According to ωB97M-V/SMD//B3LYP-D4 with no outer waters, ligand exchange between [MoO2(C2H2O4)(C2O4)(OH)]⁻ and C2H2O4 yielding [MoO2(C2HO4)(C2H2O4)(C2O4)]⁻ and H2O in aqueous solution (ligand, in any protonation state: oxalate) (remark: not checked against measurements, and ωB97M-V/SMD's mean absolute error on binding constants is 9.3 log units) has a log10 of the equilibrium constant at 25 °C of -2.5 and a standard Gibbs energy of reaction at 25 °C of 14.0 kJ/mol. According to r²SCAN+rVV10, Si(OEt)4 adsorbed on GaN(0001), with NH2 on three in four of the top Ga atoms and NH3 on the rest (coverage 0.95 per nm², intact) (remark: the slab has an unscreened polarization field) has a net Bader charge on the adsorbate of -0.03 e and a vacuum level shift on adsorption of -0.64 eV. According to rev-vdW-DF2, MoF4 adsorbed on Si-terminated Mo3Si(110) precovered with 17.7 Si per nm² (1.35 nm² cell) (remark: this method missed its lab check on clean surfaces; the surface itself rearranges; a bond is so stretched that an adsorbate may be little more than its pieces; the search may have missed a lower arrangement of the layer; the clean surface was searched harder than the layer) has a change in adsorption energy from the clean surface (positive if weaker) of 1.41 eV. According to harmonic transition-state theory on rev-vdW-DF2, W(C6H6)2* → W(C6H6)* + C6H6* on W(110) (remark: this method missed its lab check on barriers; the path may rise further; only an estimate, as no saddle converged) has a log10 of the forward rate constant in s⁻¹ (200 °C) of 2.4, a log10 of the forward rate constant in s⁻¹ (300 °C) of 4.0, a log10 of the forward rate constant in s⁻¹ (400 °C) of 5.1 and a log10 of the reaction probability per collision from the gas (300 °C) of 0.0. According to LDA on r²SCAN+rVV10 geometries, a (001) slab in vacuum with 6 cation layers cleaved from bulk θ-Al2O3 (space group C2/m) (indexed on a 11.8 × 2.9 × 5.6 Å cell, 2×1 cell, with 3 H2O taken up on each face per 34 Å² cell) (remark: the same calculation in r2SCAN+rVV10 missed its lab check) has an energy change from the bare film (per H2O taken up, negative if favorable) of -2.142 eV. At the PBEsol level, diffusion of the Zn_{Ga}-V_{Ga} complex in gallium arsenide (path: the lowest for long-range travel, charge -4) (remark: the pair may not be bound) shows a migration barrier of 1.80 eV. At the rev-vdW-DF2 level, the SiH3OC(CF3)(CHC(CF3)(O)) surface species on Rh(100) (remark: some starts fell apart, so it may be short-lived) shows a zero-point energy change on adsorption of -0.04 eV, a net Bader charge on the adsorbate of -0.77 e, a work function change on adsorption (one adsorbate per 1.82 nm²) of -0.07 eV and a highest harmonic wavenumber of the adsorbate of 3076 cm-1. According to r²SCAN (VASP), Te on Si's site at the triple Shockley stacking fault (5,3) on (0001) in SiC (P63mc) (4H polytype, Zhdanov numbers counted towards the Si face, charge 0, relative to its cubic site in the bulk) (remark: not checked against measurements) has a site energy (0.9 Å from the fault's middle towards the anion face, in cubic stacking) of -0.297 eV, a site energy (1.6 Å from the fault's middle towards the cation face, in hexagonal stacking) of -0.166 eV, a site energy (3.5 Å from the fault's middle towards the anion face, in cubic stacking) of -0.384 eV, a site energy (4.1 Å from the fault's middle towards the cation face, in cubic stacking) of -0.108 eV and a site energy (14.2 Å from the fault's middle towards the cation face, in hexagonal stacking) of 0.002 eV. According to rev-vdW-DF2, SiH2CH3 adsorbed on Si-terminated C54-TiSi2(111) precovered with 5.9 I per nm² (1.36 nm² cell) (remark: the surface itself rearranges; the layer has a lower arrangement that the search missed) has a shortest bond from adsorbate Si to surface Si of 2.31 Å, a shortest bond from adsorbate Si to surface Ti of 2.93 Å, a shortest bond from adsorbate H to surface Ti of 2.00 Å, a C-H bond length within the adsorbate of 1.10 Å, a C-Si bond length within the adsorbate of 1.87 Å and a longest Si-H bond length within the adsorbate of 1.57 Å. At the rev-vdW-DF2 level, O2 adsorbed on Ir(111) precovered with 2.5 Me-amd per nm² (1.61 nm² cell, Me-amd: N,N'-dimethylacetamidinate) (remark: an adsorbed state may be short-lived) shows a shortest bond from adsorbate O to surface Ir of 1.99 Å and a O-O bond length within the adsorbate of 1.46 Å. According to LAK on r²SCAN geometries, a Zn atom (bonded to 4 O at 1.90 to 2.03 Å) in amorphous In-Ga-Zn oxide (In:Ga:Zn = 2:1:3) (defect-free, quenched sample 3) (remark: such values missed their lab check; a learned potential made the glass) has a quadrupole coupling C_Q of ⁶⁷Zn of 26.9 MHz. According to harmonic transition-state theory on r²SCAN+rVV10//rev-vdW-DF2, the reaction MoBr2* + H* → MoBr* + HBr* on Mo/Si-terminated tetragonal MoSi2(110) (remark: the same calculation in rev-vdW-DF2 missed its lab check on barriers; no saddle, and the path may rise further) has a log10 of the forward rate constant in s⁻¹ (200 °C, per site at unit coverages) of -8.5, a log10 of the forward rate constant in s⁻¹ (300 °C, per site at unit coverages) of -4.6, a log10 of the forward rate constant in s⁻¹ (400 °C, per site at unit coverages) of -2.0 and a log10 of the backward rate constant in s⁻¹ (300 °C, per site at unit coverages) of 12.4. At the HSE06 level, F on O's site next to Mg on Ti's site in anatase TiO2 (I41/amd) (charge 0, spin 1/2, about C2v symmetry, nucleus: F with 1 Mg at 2.08 Å and 2 Ti at 2.08 Å, part of the defect, 4.25 Å from the atom with the most spin) (remark: this charge is never the stable one; in a test radical the isotropic part was over 25% off the all-electron value) shows an isotropic ¹⁹F hyperfine coupling a of -0.06 MHz and an axial ¹⁹F hyperfine coupling b (A∥ = a + 2b) of 0.82 MHz. At the RPBE//r²SCAN+rVV10 level, the reaction N-H* + AlCl3 → N-AlCl2* + HCl (first ligand exchange) on β-Si3N4(0001) terminated with 6.0 NH2 and 6.0 NH groups per nm² (1.50 nm² cell) (remark: r2SCAN+rVV10 missed its lab check on barriers; the saddle may be that of another motion) shows an activation barrier (largest rise from a minimum to a saddle) of 1.52 eV and a transition-state energy (relative to the separated reactants) of 0.17 eV. At the optB88-vdW//rev-vdW-DF2 level, the reaction RuCl4* → RuCl3* + Cl* on Ru/Si-terminated CsCl-type RuSi(110) precovered with 4.1 I per nm² (0.97 nm² cell) (remark: the same calculation in rev-vdW-DF2 missed its lab check on clean surfaces' barriers; the saddle has no imaginary mode on a rigid slab; the layer rearranges into a higher form than its reference, and a lower one may exist) shows an energy of the transition state relative to the gas-phase reactant of -2.32 eV and an energy of the transition state less that on the clean surface, both relative to the gas of 1.56 eV. At the r²SCAN+rVV10 level, a β-Ga2O3(100) slab in vacuum (6 cation layers, bulk space group C2/m) (indexed on a 12.2 × 3.0 × 5.8 Å cell, 2×1 cell, bare, doped with 2 Mg for Ga and 1 O vacancy per 35 Å² cell, dopants in the middle layers) (remark: not checked against measurements) shows a solution energy (taking up rock-salt MgO and giving off β-Ga2O3) of 1.072 eV per Mg and a magnitude of the change on doping in the vacuum-level step of 0.15 eV. According to HSE06 on r²SCAN+rVV10 geometries, a SnSSe monolayer on a GaSe monolayer in AbbA CbA stacking, with SnSSe ordered S-Sn-Se from the bottom (sites lettered from the bottom, anions in capitals, strained to a common lattice) (remark: not checked against measurements) has a valence band maximum relative to the vacuum above (at 0.21 of the way from Γ to K) of -5.971 eV, a share of the valence band maximum on layer 1 from the bottom of 92 %, a share of the valence band maximum on layer 2 from the bottom of 8 %, a conduction band minimum relative to the vacuum above (at M) of -4.881 eV, a share of the conduction band minimum on layer 1 from the bottom of 2 % and a share of the conduction band minimum on layer 2 from the bottom of 98 %. At the RPBE//r²SCAN+rVV10 level, the reaction HCl(g) → HCl(surface, split or whole) on Si0.5Ge0.5(100)-(2×1), with one H on each dimer atom, after adsorbing 2.4 HCl per nm² (1.23 nm² cell) (remark: r2SCAN+rVV10 missed its lab check on metals; a rebuilt layer, which a real surface needn't reach; one random arrangement of the alloy) shows a mean reaction energy (from zero up to this coverage) of -0.55 eV and a mean reaction energy (from 1.6 per nm² up to this coverage) of -0.76 eV. At the dielectric-dependent r²SCAN hybrid on r²SCAN geometries level, Tl replacing Si at a full screw dislocation in silicon (Fd-3m) (Burgers vector 1/2⟨110⟩, line along ⟨110⟩, core structure: glide set, reconstructed with a double period, one defect per 15.4 Å of line) (remark: the same calculation in r2SCAN missed its lab check) shows a binding energy to the dislocation (positive if they attract, charge -1) of 0.56 eV. According to r²SCAN+rVV10, a surface Ti atom (bonded to 5 N, and to Cl of the adsorbate; 0.1 Å above the adsorbate-free surface's top heavy atom) beside the adsorbed product of the step BCl3 → BCl2* + Cl* on bare, unpassivated (100) TiN (coverage 0.86 per nm²) (remark: the product may have lower forms) has a shortest bond length Ti-N of 2.11 Å, a longest bond length Ti-N of 2.21 Å and a bond length Ti-Cl (to the adsorbate) of 2.33 Å. At the ωB97X-D3(BJ) level, the gas-phase reaction ZnH(C2H5) + H2 → ZnH2 + C2H6 shows a Zn-H distance (new bond in the first product) of 1.54 Å, a Zn-H Mayer bond order (new bond in the first product) of 0.96, a Hirshfeld charge on the Zn in the first product of 0.35 e, a H-C distance (new bond in the second product) of 1.10 Å and a H-C Mayer bond order (new bond in the second product) of 0.98. At the PBEsol on rescaled r²SCAN geometries level, the complex of two manganese atoms replacing two copper atoms in copper (Fm-3m) (108-site supercell, 2.58 Å apart, on lattice sites 2.53 Å apart, sharing 4 host neighbours, antiparallel moments) (remark: the same calculation in r2SCAN missed its lab check on indium's pairs in Cu and Ag) shows a binding energy (positive if they attract) of 0.093 eV. At the ωB97M-V/SMD//B3LYP-D4 level, aqueous Si-Ge scission with the HF/H3O⁺ pair as the etchant (SiH(OH)2-GeH3 cluster for SiGe) (3 further explicit waters, etchant at 1 mol/L, its parts already together, associative path) (remark: this method missed its lab check; ωB97M-V's barriers for Ge and SiGe are far above those from measured etch rates) shows a gas-phase electronic part of the Gibbs energy barrier at 25 °C of 104.9 kJ/mol, a continuum solvation part of the Gibbs energy barrier at 25 °C of -96.9 kJ/mol, a zero-point part of the Gibbs energy barrier at 25 °C of 13.7 kJ/mol, a thermal enthalpy part of the Gibbs energy barrier at 25 °C of -0.1 kJ/mol and an entropic (-TΔS) part of the Gibbs energy barrier at 25 °C of 52.2 kJ/mol. According to rev-vdW-DF2//r²SCAN+rVV10, the ligand transfer F* + Sn(acac)2 → acac* + SnF(acac), which hands acac to a top Sn atom (originally bonded to 5 O and 1 F) on fluorinated rutile SnO2 (110) facet with 9.3 × 10¹⁴ F atoms/cm² (1.29 nm² cell) (remark: not checked against measurements; sensitive to the slab's thickness) has a reaction energy (from the separated reactants to the separated products) of -0.10 eV, a reaction energy (from the separated reactants to the adsorbed products, before desorption) of -0.96 eV and a desorption energy of the gaseous product of 0.86 eV. At the r²SCAN ΔSCF on r²SCAN+rVV10 geometries level, a surface Ge atom (bonded to 3 Ge, and to Ta of the adsorbate; 0.4 Å below the adsorbate-free surface's top heavy atom) beside intact adsorbed TaCl5 on Ge(100)-p(2×2) (clean, buckled dimers) (coverage 0.78 per nm²) (remark: its lab check passed, but had no case like this; a 3p hole stands in for the 3d one) shows a core-level Ge 3d5/2 binding energy (from the vacuum level of the adsorbate-free surface, calibrated to one measured line) of 33.53 eV, a core-level Ge 3d5/2 binding-energy shift (relative to the substrate's own line) of -0.27 eV, an initial-state part of the Ge 3d5/2 shift (relative to the substrate's own line) of -0.30 eV and a final-state (screening) part of the Ge 3d5/2 shift (relative to the substrate's own line) of 0.03 eV. According to HSE06 + one-dimensional multiphonon theory, the lithium–titanium complex (Li_{i}–Ti_{Hf}) in baddeleyite-type hafnium oxide (net spin 1 μB at charge +2 and 0 μB at charge +1) (remark: the same atoms are lower as another defect; the host also self-traps holes; such values missed their lab check badly, and real capture can be far faster) has a direct multiphonon capture cross-section at 300 K (hole capture at charge +1) of 1.9e-21 cm², a direct multiphonon capture cross-section at 150 K (hole capture at charge +1) of 9.5e-24 cm², a direct multiphonon capture cross-section at 450 K (hole capture at charge +1) of 2.2e-20 cm², a direct multiphonon capture coefficient at 300 K (hole capture at charge +1) of 1.2e-14 cm³/s and an activation energy of the capture cross-section near 300 K (hole capture at charge +1) of 0.17 eV. At the PBEsol on r²SCAN geometries level, vacancy-assisted calcium migration in vanadium nitride (P-6m2) (on V's site, paired with a vacancy of V) (remark: not checked against measurements; a structure wasn't relaxed in its final electronic state) shows a solute-vacancy binding energy (positive if they attract) of 0.85 eV. At the optB88-vdW//rev-vdW-DF2 level, the reaction Al(CH3)3* → Al(CH3)2* + CH3* on Al/Co-terminated CoAl(110) precovered with 3.3 PF3 per nm² (0.91 nm² cell) (remark: the same calculation in rev-vdW-DF2 missed its lab check on clean surfaces' barriers; no saddle, as the path falls straight to the products; DFT didn't follow the whole path) shows an energy of the proposed path's top relative to the gas-phase reactant of -0.72 eV. According to r²SCAN+rVV10, the P21/c monoclinic phase of HfO2 with Y dopants on 9.38% of cation sites and V co-dopants on 9.38% (stress-free, one quasi-random Hf26Y3V3O64 cell) has an effective coordination number of O of 3.1 and a mean bond length of O of 2.079 Å. At the optB88-vdW//rev-vdW-DF2 level, the reaction COOH* → CO* + OH* on Si/Ti-terminated Ti5Si3(0001) (remark: the same calculation in rev-vdW-DF2 missed its lab check; the program warned about an electronic state) shows an activation barrier from the adsorbed reactant of 0.10 eV. According to optB86b-vdW, a bilayer of WSiGeN4 (N-Ge-N-W-N-Si-N from the bottom) on WSiGeN4 (N-Si-N-W-N-Ge-N from the bottom) sliding from AbBcBbA BcCaCcB to AbBcBbA CaAbAaC stacking (sites lettered from the bottom, anions in capitals) (remark: not checked against measurements) has a lattice constant (fixed at the lone layer's) of 2.957 Å, a change in the electrostatic potential step (vacuum above minus below) of -170.4 mV, a switchable 2D polarization (half the magnitude of the change in the vertical dipole per area) of 0.754 pC/m, a peak interlayer shear stress of 503 MPa, a 2D elastic constant C11 of one layer of 508.2 N/m and a 2D elastic constant C12 of one layer of 147.5 N/m. At the r²SCAN with a full core hole level, an O atom (neighbours In at 2.06 Å (which has 4 O), In at 2.21 Å (5 O), In at 2.21 Å (6 O), In at 2.37 Å (6 O); 2.76 Å from the defect) at an O vacancy (charge +2; the missing O was bonded to 4 In; nearest metals In at 2.2 Å, In at 2.4 Å, In at 2.5 Å, In at 2.5 Å and In at 3.0 Å) in amorphous In-Ga-Zn oxide (In:Ga:Zn = 3:2:1) (remark: such values missed their lab check; a learned potential made the glass) shows a shift of the onset of the O K-edge absorption (relative to the same atom without the defect) of -1.24 eV and a shift of the centroid of the O K-edge absorption (relative to the same atom without the defect) of 0.21 eV.